{"formula": "Ti9C2N4", "sg": "P-3c1", "case": "dilute V solute", "xc": "PBEsol", "heat of solution of V on Ti's site [eV]": 0.04, "heat of solution of V on Ti's site at saturation [eV]": 0.04, "change of volume by one atom of V on Ti's site [Å³]": -2.9}